Calculated properties

Formula; Symmetry; System; Functional; Mean distance to the nearest neighbour [Å]; Distance between the film's outermost nuclei [Å]; Shortest distance between two atoms [Å]
Na₄OBr₂(001) slab; I4/mmm; 14.5 Å thick film; LDA; 2.425; 11.73; 2.197